According to r2SCAN meta-GGA, tin-site cadmium (Cd(Sn)) in ζ′-Au5Sn (1 in 4) (remark: doubtful) has a DOS within ~0.4 eV of E_F of 0.305 states/eV per atom. At the DFT (PBE) level, Ga3Al2AsSb4(100) (space group Imm2) (6.4 Å film) (remark: doubtful: it includes the strain energy of another functional's geometry) shows a surface energy per unit area of 0.5 J m⁻².